Computed values

| Crystal | Symmetry | System | Theory | Remark | Substitution energy [eV] |
|---|---|---|---|---|---|
| LuGe2TaO8 | I-4 | S substituting for O (site 2 of 2), 1 in 16 | GGA-PBEsol | - | 4.20 |
| Ir2PdSn4 | R-3m | Cd substituting for Sn (6-fold site), 1 in 16 | GGA-PBEsol | - | 0.95 |
| Al<sub>2</sub>B<sub>5</sub>N<sub>7</sub> | C2, No. 5 | substitutional Sn impurity at the Al site (Sn<sub>Al</sub>), 1 in 6 | r2SCAN+rVV10 | - | 8.41 |
| MgZn<sub>2</sub>O<sub>3</sub> | Pm, No. 6 | substitutional Hg impurity at the Zn site (Hg<sub>Zn</sub>) (site 4 of 4), 1 in 16 | r2SCAN+SOC | doubtful: it includes the strain energy of another functional's geometry | 3.01 |
| 6H-carborundum | P6<sub>3</sub>mc, No. 186 | substitutional Cu impurity at the Si site (Cu<sub>Si</sub>) (site 1 of 3), 1 in 24 | r²SCAN | - | 5.03 |
| Ag<sub>4</sub>TeSe<sub>5</sub> | I4/m, No. 87 | substitutional Cl impurity at the Se site (Cl<sub>Se</sub>) (next to 5 Ag and 1 Te), 1 in 15 | mBEEF | doubtful: it includes the strain energy of another functional's geometry | -1.18 |
| TaWV<sub>2</sub>S<sub>8</sub> | Pmm2, No. 25 | substitutional Fe impurity at the vanadium site (Fe<sub>V</sub>) (site 1 of 2), 1 in 4 | rVV10 | - | 1.14 |
| La6AuGa | C2/m | Zn substituting for Au, 1 in 4 | r2SCAN+SOC | - | 0.96 |
| MgGeSn<sub>2</sub>O<sub>6</sub> | R3, No. 146 | substitutional Ga impurity at the Sn site (Ga<sub>Sn</sub>) (site 2 of 2), 1 in 8 | GGA-PBEsol | doubtful: the cell isn't fully relaxed | -0.33 |
| D019 MoIr<sub>3</sub> | - | substitutional Be impurity at the Ir site (Be<sub>Ir</sub>), 1 in 18 | GGA-PBEsol | - | 0.63 |
| In<sub>2</sub>PBi | I-42d, No. 122 | substitutional Sn impurity at the Bi site (Sn<sub>Bi</sub>), 1 in 8 | vdW-DF-C09 | doubtful: it includes the strain energy of another functional's geometry | 0.47 |
| wurtz-stannite AgCd<sub>2</sub>GaS<sub>4</sub> | - | substitutional Ni impurity at the Ga site (Ni<sub>Ga</sub>), 1 in 4 | MACE-MPA-0 (machine-learned potential) | - | 2.26 |
| cotunnite-type calcium difluoride | - | substitutional Er impurity at the Ca site (Er<sub>Ca</sub>), 1 in 8 | GGA-PBEsol | - | 0.89 |
| ZnGa<sub>2</sub>SnN<sub>4</sub> | Pmm2, No. 25 | substitutional Pb impurity at the Sn site (Pb<sub>Sn</sub>), 1 in 4 | GGA-PBEsol | - | 1.92 |
| Mo<sub>6</sub>SnSe<sub>8</sub> | R-3, No. 148 | substitutional Sb impurity at the Sn site (Sb<sub>Sn</sub>), 1 in 4 | HSE | doubtful: the cells may differ in a second way, such as a distortion that only some of them made, so their differences needn't come from the stated change | 0.74 |
| tetraboron carbide | Cm, No. 8 | substitutional Ga impurity at the C site (Ga<sub>C</sub>) (site 1 of 3), 1 in 12 | vdW-DF-cx | doubtful: it includes the strain energy of another functional's geometry | 3.60 |
| Cd<sub>2</sub>ZnSeTe<sub>2</sub> | P3m1, No. 156 | substitutional S impurity at the Te site (S<sub>Te</sub>) (site 3 of 4), 1 in 16 | PET-OMat-S (machine-learned potential) | - | -0.42 |
| trizirconium tetranitride | R-3m, No. 166 | substitutional O impurity at the N site (O<sub>N</sub>) (3-fold site), 1 in 28 | SevenNet-0+D3(BJ) (machine-learned potential) | - | -2.51 |
| VIr<sub>6</sub>Rh | P4/mmm, No. 123 | substitutional Fe impurity at the Ir site (Fe<sub>Ir</sub>) (next to 8 Ir and 4 Rh), 1 in 24 | vdW-DF2 | doubtful: it includes the strain energy of another functional's geometry | -0.26 |
| YScIn2N4 | P2/m | Ti substituting for Sc, 1 in 4 | GGA-PBEsol | - | 1.82 |
| cubic perovskite strontium metasilicate | - | substitutional Au impurity at the Si site (Au<sub>Si</sub>), 1 in 8 | BLYP+D3(BJ) | doubtful: it includes the strain energy of another functional's geometry | 11.09 |
| 1T-ZrTe2 | P-3m1 | Sr substituting for Zr, 1 in 9 | PET-MAD-S 1.6 (machine-learned potential) | doubtful: it includes the strain energy of another functional's geometry | 0.91 |
| ScHf<sub>2</sub>Zn<sub>9</sub> | C2/m, No. 12 | substitutional Cd impurity at the Zn site (Cd<sub>Zn</sub>) (site 2 of 3), 1 in 27 | r2SCAN+SOC | doubtful: it includes the strain energy of another functional's geometry | 0.51 |
| Ga<sub>4</sub>Al<sub>3</sub>P<sub>2</sub>As<sub>5</sub> | R3m, No. 160 | substitutional Fe impurity at the Ga site (Fe<sub>Ga</sub>) (site 3 of 4), 1 in 12 | GGA-PBEsol | doubtful: it relaxed to a cell whose proportions differ from the given one's by over 8% | 1.93 |
| zircon (ZrSiO<sub>4</sub>) | - | substitutional Bi impurity at the Si site (Bi<sub>Si</sub>), 1 in 8 | GGA-PBEsol | - | 9.05 |
| SrPuO4 | R-3m | N substituting for O (4-fold site), 1 in 16 | HSE | doubtful: the cells may be in different spin or electronic states, so their differences needn't come from the stated change | 3.79 |
| IrPtSn<sub>4</sub> | P4/mmm, No. 123 | substitutional Ni impurity at the Ir site (Ni<sub>Ir</sub>), 1 in 4 | PET-OMat-S (machine-learned potential) | - | 0.52 |
| NbAu<sub>2</sub> | P6/mmm, No. 191 | substitutional Cr impurity at the Nb site (Cr<sub>Nb</sub>), 1 in 9 | r2SCAN+rVV10 | doubtful | 1.02 |
| AgNCO | P21/m | Cd substituting for Ag, 1 in 8 | r2SCAN+D3(BJ) | - | 0.32 |
| Mg<sub>3</sub>YCu<sub>8</sub> | Cm, No. 8 | substitutional Ag impurity at the Cu site (Ag<sub>Cu</sub>) (site 1 of 4), 1 in 24 | r²SCAN | - | 0.25 |
| Y4Zr3O12 | P-1 | P substituting for O (site 1 of 6), 1 in 24 | HSE | - | 7.02 |
| BaAg<sub>2</sub>SnSe<sub>3</sub>Te | P1, No. 1 | substitutional Al impurity at the Sn site (Al<sub>Sn</sub>), 1 in 4 | HSE | doubtful: it includes the strain energy of another functional's geometry | -0.93 |